Simulation summary

formula, space group, case, functional, remark, total magnetic moment per atom [Bohr magnetons per atom]
L12 VPd3, -, -, r2SCAN, -, 0.35
Pt-Co-Ni compound PtCo2Ni9, "P4/mmm, #123", pressure: 4 GPa, r2SCAN, -, 0.92
KVHFI2, "Pmmm, #47", -, optB88-vdW, -, 0.33
Mn-Fe-Pt-Ni compound Mn2FePtNi8, "Cm, #8", under biaxial strain of +1.6% in the (100) plane, r2SCAN, -, 1.37
Ni5Cu, P4/mmm, -, EV93, -, 0.49
Ba2CoPtN (barium cobalt platinum nitride), "P4/mmm, #123", pressure: 6 GPa, PBEsol, -, 0.00
BaCaMnO4 (barium calcium manganese oxide), "I4mm, #107", uniaxial [001] strain of +1%, PBEsol, -, 0.00
NaEuAg2Cu2Ge4, C222, -, PBEsol, -, 0.67
Mn-Fe-Pd-Ni compound MnFe4Pd2Ni, "P4/mmm, #123", uniaxial [100] strain of +2.4%, PBEsol, -, 1.93
TaFe4Hg, F-43m, -, r2SCAN, -, 1.40
Eu-Co-Zn compound EuCoZn3, "Pm-3m, #221", -, rev-vdW-DF2+U+SOC, -, 1.41
Co2O (cobalt oxide), "P-31m, #162", -, PBEsol, -, 1.39
Mn2GeIn, "P4/mmm, #123", -, r2SCAN, -, 1.36
Pt4NiCu3, P4/mmm, -1.5% uniaxial strain along [100], HSE06, -, 0.20
Fe9Al3O2 (iron aluminum oxide), "P-3m1, #164", -, r2SCAN, -, 1.47
Ti-Ru-Co-Cu compound Ti3RuCoCu, "I4/mmm, #139", -, PBEsol, -, 0.09
IrAsO2F6, "Cmmm, #65", -, r2SCAN+D3(BJ), -, 0.20
NiCoGe (nickel cobalt germanide), "I4mm, #107", -, LDA, -, 0.00
Fe7Co5PtNi, P4mm, at 20 GPa, OFR2, -, 2.08
Ni-Pd compound Ni7Pd9, "I4/mmm, #139", -, PBEsol, doubtful: a reported test of magnetic order or of stability may not show what is said of it, 0.50
Pt-Ni-Hg compound Pt4NiHg, "P4/mmm, #123", -, PBEsol, -, 0.24
Fe3N8 (iron nitride), "R-3m, #166", UUD spin structure, HSE06, -, 0.07
La3LuCo4Sn2, Amm2, at 3 GPa, BEEF-vdW, -, 0.18
VCuTe2 (vanadium copper telluride), "P2_1/m, #11", moments aligned in the same direction, PBEsol, -, 0.49